Simulation summary

formula & system & method & remark & outward kinetic energy left to the SiFO(OH) once it has escaped (estimated after a recoil of 15.68 eV) [eV] \\
\hline
OH-terminated a-SiO$_2$, reconstructed, then dosed with HF at 0.7 nm⁻² & recoil ejection of SiF(OH) from the surface, center-of-mass impulse on SiF(OH) along the outward normal, with its Si atom 2.58 Å below the highest atom and 2 Si-O bonds to the substrate, cell area 1.45 nm², T = 0 K & r²SCAN molecular dynamics & not checked against measurements; a learned potential made the glass & 0.44 \\